With rev-vdW-DF2, we obtain for SiH3N(CH3)2 on N(CH3)2-precovered (4.0 nm⁻²) Si-terminated tetragonal MoSi2(112) (1.24 nm² cell) (remark: this method missed its lab check on clean surfaces) an adsorption energy, with more negative values meaning stronger binding of -0.37 eV. With r²SCAN+rVV10, we obtain for the etch step (*N)Si(OH)3 + H2O(g) → *NH + Si(OH)4(g) (H2O breaking the last Si-N back bond; once the site has reacted with 2 H2O; the site also has a dative bond to *NH2) on β-Si3N4(10-10) with 4.5 NH2 and 4.5 NH per nm² (1.32 nm² cell) a barrier ZPE correction (referenced to the adsorbed initial state) of -0.08 eV, a zero-point vibrational energy (ZPVE) contribution to the transition state energy relative to isolated reactants of 0.03 eV, a ZPE correction to the reactant adsorption energy of 0.11 eV and a ZPE(separated products) − ZPE(separated reactants) of -0.04 eV. Calculations on the reaction Ta(CH3O)3(NH)* + H* → Ta(CH3O)2(NH)* + CH3OH* on N-terminated ε-TaN(10-11) with rev-vdW-DF2 (remark: this method missed its lab check; a lower path, on which other bonds change too, may exist; only an estimate, as no saddle converged) yield a barrier height from the separately adsorbed reactants of 2.20 eV. Calculations on the reaction CpH* → (Cp)* + H* on Ni-terminated δ-Ni2Si(100) (axes b < a < c) precovered with 15.3 Si per nm² (1.05 nm² cell) with harmonic transition-state theory on RPBE//rev-vdW-DF2 (remark: the surface itself rearranges) yield a log10 of the reverse reaction rate per site in s⁻¹ at unit coverages and 300 °C of 7.8. With PBEsol ΔSCF on r²SCAN+rVV10 geometries, we obtain for a surface Si atom (bonded to F and 3 O, and to N of the adsorbate; 1.2 Å below the adsorbate-free surface's top heavy atom) beside intact adsorbed SiMe2(NMe2)2 on α-cristobalite SiO2(101) slab with a surface F density of 4.9 atoms/nm² (coverage 0.61 per nm²) (remark: its lab check passed, but had no case like this) a Si 2p3/2 binding energy (referenced to the vacuum level of the adsorbate-free surface, calibrated to one measured line) of 109.13 eV and a Si 2p3/2 relative binding energy (substrate line set to zero) of -0.37 eV. Calculations on the equilibrium between [Ba(C5H7O2)(H2O)7]⁺ + H2O and [Ba(C5H7O2)(OH)(H2O)7] + H⁺ in water (ligand, in any protonation state: acetylacetonate) with PBE0-D3(BJ)/SMD//B3LYP-D4 with no outer waters and a literature proton hydration energy (remark: the same calculation in ωB97M-V/SMD missed its lab check; the method's mean absolute error on like measurements is 4.1 log units) yield an acidity constant pK_a at 25 °C of 16.9. Calculations on CoH(PF3)4 adsorbed on (100)-oriented, Co/Si-terminated CoSi after prior adsorption of 2.6 N(CH3)2 per nm² (1.56 nm² cell) with r²SCAN+rVV10//rev-vdW-DF2 (remark: the same calculation in rev-vdW-DF2 missed its lab check on clean surfaces; it may split as it lands; the slab's lower magnetic state isn't used) yield an adsorption energy, with more negative values meaning stronger binding of -0.62 eV and a change in adsorbate binding energy from the clean surface (positive = weakened, negative = strengthened) of 0.21 eV. With DFT-HSE06, we obtain for the carbon interstitial (C_i) in the vicinity of the SiO2–4H-SiC(11-20) interface (4.6 Å into the amorphous SiO2 from interface 2, bonded to 1 O + 1 Si at charge +2, bonded to 1 O + 2 Si at charge -2) (remark: one site in one model) a net spin moment of the cell at charge -1 of 1 μB, a shortest interatomic distance from the C atom to a bonded neighbour, O, charge state -1 of 1.355 Å, an IAO partial charge on C (charge state -1) of -0.47 e and a Hirshfeld spin on the main spin-bearing atom, C, q = -1 of 0.58 μB. Calculations on layered hexagonal (held flat) Zn0.67Mg0.33O with Se on 2.08% of the anion sites (stress-free, one quasi-random Zn32Mg16O47Se cell) with HSE06 on r²SCAN+rVV10 geometries (remark: this method missed its lab check) yield a calculated band-gap energy (counting any defect levels) of 2.86 eV. Calculations on the etch step *Al + *NH2 + HCl(g) → *Al-Cl + NH3(g) (HCl turning NH2 into NH3; once the site has reacted with 1 HCl) on AlN(10-10) surface with one NH2 on every surface Al atom and one H on every surface N atom (0.93 nm² cell) with r²SCAN+rVV10 yield a calculated thin-slab bandgap (before the etch step, surface states included) of 3.90 eV. With optB88-vdW//rev-vdW-DF2, we obtain for NH-covered Al-terminated Ni2Al3(10-11) (1.21 nm² cell) (remark: not checked against measurements) an average formation energy per adsorbate at a coverage of 0.8 nm⁻², relative to gas-phase NH3 and H2 of -1.37 eV, an average formation energy per adsorbate at a coverage of 2.5 nm⁻², relative to gas-phase NH3 and H2 of -1.39 eV and an average formation energy per adsorbate at a coverage of 4.1 nm⁻², relative to gas-phase NH3 and H2 of -1.36 eV. Calculations on IrO(CH2CHCH2)* → IrO* + CH2CHCH2* on Ir(100) with RPBE//rev-vdW-DF2 (remark: DFT didn't follow the whole path) yield an activation energy from the adsorbed reactant of 1.17 eV. Calculations on pristine anatase TiO2(001) after O-to-S substitution at 10.9 sites per nm² (1.28 nm² cell) with rev-vdW-DF2//r²SCAN+rVV10 (remark: a rebuilt layer, which a real surface needn't reach; the starting surface has a lower form) yield an E_vac(modified) − E_vac(unmodified), each relative to the potential deep in the slab of 1.14 eV. With r²SCAN+rVV10, we obtain for (0001)-oriented wurtzite-type ZnO between Ti(0001) electrodes at zero bias (8 cation planes thick, hcp Ti strained to fit the film, single domain, planes counted from the interface that the polarization points away from) (remark: not checked against measurements; an electrode reconstructed; an interface reacted) a mean Bader charge per cation in cation plane 1 of 0.22 e, a mean Bader charge per cation in cation plane 2 of 1.26 e, a mean Bader charge per cation in cation plane 3 of 1.26 e, a mean Bader charge per cation in cation plane 4 of 1.26 e, a mean Bader charge per cation in cation plane 5 of 1.27 e and a mean Bader charge per cation in cation plane 6 of 1.26 e. Calculations on a niobium substitutional on gallium (Nb_Ga) in wurtzite GaN (charge +1, 1 unpaired electron, no free-carrier scattering, 1e20 defects/cm³) with PBEsol (partly with r²SCAN force constants) + T-matrix and Boltzmann transport (remark: the same calculation in r2SCAN missed its lab check on dopants that give free carriers; the defect's scattering is probably a little low; leaves out scattering by the defect's spin or reorientation; from a small supercell, whose images affect the defect strongly; sensitive to a small gap between the defect's levels) yield a mean phonon-defect scattering rate τ⁻¹ at a frequency of 1 THz of 0.28 ns⁻¹, a mean phonon-defect scattering rate τ⁻¹ at a frequency of 1.5 THz of 2.1 ns⁻¹, a mean phonon-defect scattering rate τ⁻¹ at a frequency of 2 THz of 19 ns⁻¹, a mean phonon-defect scattering rate τ⁻¹ at a frequency of 3 THz of 97 ns⁻¹, a mean phonon-defect scattering rate τ⁻¹ at a frequency of 4 THz of 50 ns⁻¹ and a mean phonon-defect scattering rate τ⁻¹ at a frequency of 6 THz of 35 ns⁻¹. With r²SCAN on r²SCAN+rVV10 geometries, we obtain for an O atom (in O3Ru; bonded to Ru, and to 2 Si of the surface) of reacted RuO4 (split into O2Ru (on Ge and Si), O (on Si) and O (on Ge and Si)) on OH/H-terminated Si0.5Ge0.5(100) (OH on Si and H on Ge of each dimer, alternating sides along the row) (coverage 0.82 per nm²) (remark: one random arrangement of the alloy; other products may be lower) a ground-state Bader charge of O of -1.58 e, an O Bader charge (core-hole state, incl. hole charge) of -0.98 e and a change in adsorbate Bader electron population from the ground state to the core-hole state (overestimates electron transfer) of 0.34. With r²SCAN on r²SCAN+rVV10 geometries, we obtain for a C atom (in C10H14IrO4; bonded to H and 2 C; C-C 1.40 to 1.42 Å) of the adsorbed product of the step O-H* + Ir(acac)3 → O-Ir(acac)2* + Hacac on hydroxyl-covered (0001) face of alpha-Al2O3 bearing 15.3 bridged OH groups per square nanometre (coverage 0.73 per nm²) (remark: the product may have lower forms) a ground-state Bader charge of C of -0.03 e, a C Bader charge (core-hole state, incl. hole charge) of -1.27 e and a change in adsorbate Bader electron population from the ground state to the core-hole state (overestimates electron transfer) of 0.16. With ωB97M-V//r²SCAN+rVV10, we obtain for the reaction Cu* + Cl* + NH3(g) → Cu vacancy + CuCl(NH3)(g) at a top Cu atom (originally bonded to 3 Cl) on CuCl (110) (1.60 nm² cell) (remark: not checked against measurements; the whole slab distorted, so it may not be the real surface) an overall ΔE per removed atom of 0.92 eV. With DFT-r2SCAN, we obtain for vanadium (V, which isn't a vacancy) on Si's site in Si2N2O (Cmc21) (in its lowest form at each charge) (remark: the supercell may bias an open shell's anisotropy; not checked against measurements) a ∂E^f/∂ε_biax, (001) plane, tensile ε > 0, q = -1, EF = VBM of -204 meV/% and a formation energy strain slope, uniaxial tension ∥ [100], q = -1, EF − E_VBM = 0 of -113 meV/%. Calculations on Ge(100)-(2×1) with each dimer capped by two H, one per atom, plus 1.6 adsorbed O per nm² (1.28 nm² cell) with rev-vdW-DF2//r²SCAN+rVV10 (remark: a rebuilt layer, which a real surface needn't reach; r2SCAN+rVV10 missed its lab check on level shifts) yield an E_vac(modified) − E_vac(unmodified), each relative to the potential deep in the slab of 0.06 eV. With r²SCAN+rVV10, we obtain for the band of the Al-O stretch of O bonded to Al, Ga and In (mixed with the In-O stretch of O bonded to Al, Ga and In; the lower in wavenumber of 2 such; one mode per cell) at the reacting site after the step O-H* + O-AlMe2* → (O)2AlMe* + CH4 (earlier: AlMe3 monomer binds at O-H and loses Me as CH4) on InGaZnO4 (amorphous, surface OH: 6.9 nm⁻²) (1.2 nm² cell) (remark: not checked against measurements; one small patch, and a learned potential made the glass; noisy force constants; the product may have lower forms) an infrared intensity I⊥ (per cell, field perpendicular to the surface plane) of 0.3 km/mol. Calculations on interstitial chlorine (Cl_i) in PtSi (Pnma, #62) (having pushed one Pt off its site) with DFT-PBEsol (remark: not checked against measurements; the crystal distorts easily, so it may depend on the cell; may depend on the cell's size) yield a formation energy relative to the most stable Cl site in the extreme Pt-rich limit, where a native defect has zero formation energy of 2.87 eV, a formation energy relative to the most stable Cl site in the extreme Si-rich limit, where a native defect has zero formation energy of 2.56 eV and a ΔEf relative to the most stable Cl site (midpoint chemical potentials) of 2.39 eV. With TASK, we obtain for W_Si close to the Si4O5N2–Si(001) interface (1.4 Å into the amorphous Si4O5N2 from interface 2, at a site bonded to 1 N + 3 O) (remark: one site in one model; includes a wider rearrangement of the stack; its rebonding leaves an atom further out short of a bond; the same calculation in HSE06 missed its lab check) an Et − Ev (0/-1), Si of 0.55 eV. With DFT-HSE06, we obtain for a Ga vacancy near the interface of SiO2 on GaN(1-100) (3.4 Å into the GaN from interface 2, at a site bonded to 4 N) (remark: one site in one model; this method missed its lab check) an ε_vert(-1→-2) − E_VBM(GaN) of 2.59 eV, a relaxation energy after the vertical transition from charge -1 to -2 of 0.69 eV, an ε_vert(-2→-1) − E_VBM(GaN) of 1.47 eV, a relaxation energy after the vertical transition from charge -2 to -1 of 0.44 eV and a mass-weighted distortion ΔQ (-1/-2) of 3.3 amu^½ Å.